Calculated properties

Mn2Os3C (space group P-6m2) was studied in DFT-r2SCAN, where its shear modulus equals 189 GPa and its Young's modulus equals 446 GPa. Within DFT-r2SCAN, Ru7B3 (space group P63mc) is found to have a shear modulus of 116 GPa and a Young's modulus of 310 GPa. Within DFT-r2SCAN, Ge3N2O3 (space group Pbam, orthorhombic) is found to have a shear modulus of 95 GPa and a Young's modulus of 244 GPa. Within DFT-r2SCAN, tetragonal CsN3 is found to have a shear modulus of 6 GPa and a Young's modulus of 17 GPa. AsGaGe6 (space group I-42m, tetragonal) was studied in DFT-r2SCAN, where its shear modulus equals 50 GPa and its Young's modulus equals 121 GPa. Pt2Te3 (space group P63/mmc, hexagonal) was studied in r2SCAN+D4, where its shear modulus equals 27 GPa and its Young's modulus equals 71 GPa. Within r2SCAN+rVV10, Ag3LiO6Si2 (space group P21, monoclinic) is found to have a shear modulus of 18 GPa and a Young's modulus of 50 GPa. Within r2SCAN+rVV10, MoOs3Sc2 (space group P-3m1, trigonal) is found to have a shear modulus of 121 GPa and a Young's modulus of 310 GPa. Within DFT-r2SCAN, CuTa3O8 (space group Ibam) is found to have a shear modulus of 93 GPa and a Young's modulus of 244 GPa. Al5SiZr2 (space group P-4m2, tetragonal) was studied in DFT-r2SCAN, where its shear modulus equals 100 GPa and its Young's modulus equals 233 GPa. Within r2SCAN+U+rVV10, FO4V2 (space group C2/m, monoclinic) is found to have a shear modulus of 24 GPa and a Young's modulus of 61 GPa. FLaP2Si (space group Pca21, orthorhombic) was studied in DFT-r2SCAN, where its shear modulus equals 47 GPa and its Young's modulus equals 119 GPa. Within DFT-r2SCAN, GeSrZn4 (space group P-6m2, hexagonal) is found to have a shear modulus of 28 GPa and a Young's modulus of 72 GPa. Within DFT-r2SCAN, Al6Be6C3S4Se5 (space group P2, monoclinic) is found to have a shear modulus of 65 GPa and a Young's modulus of 159 GPa. Within r2SCAN+U, scheelite O4PrV is found to have a shear modulus of 55 GPa and a Young's modulus of 147 GPa. VCrAlB2 (space group Cmcm) was studied in DFT-PBEsol, where its shear modulus equals 152 GPa and its Young's modulus equals 371 GPa. Within DFT-r2SCAN, O6Sn2Zr (space group Pca21, orthorhombic) is found to have a shear modulus of 83 GPa and a Young's modulus of 217 GPa. Within DFT-r2SCAN, Ti2Mo2C3 (space group C2/m) is found to have a shear modulus of 157 GPa and a Young's modulus of 385 GPa. Within DFT-r2SCAN, TcAlGe (space group I4mm) is found to have a shear modulus of 150 GPa and a Young's modulus of 356 GPa. Cu3P6Si3Sn2 (space group I-43m, cubic) was studied in DFT-PBEsol, where its shear modulus equals 50 GPa and its Young's modulus equals 126 GPa. orthorhombic perovskite O3SrZr (space group Pnma, orthorhombic) was studied in DFT-r2SCAN, where its shear modulus equals 90 GPa and its Young's modulus equals 227 GPa. As measured, it has a Young's modulus of 170 GPa (perovskite). Within DFT-r2SCAN, Ag2Cr3Hf4Si3O24 (space group C2) is found to have a shear modulus of 37 GPa and a Young's modulus of 96 GPa. Within DFT-r2SCAN, As2Be3Se2 (space group I41/amd, tetragonal) is found to have a shear modulus of 57 GPa and a Young's modulus of 137 GPa. Within r2SCAN+rVV10, AsO3Y (space group P21/c, monoclinic) is found to have a shear modulus of 55 GPa and a Young's modulus of 140 GPa.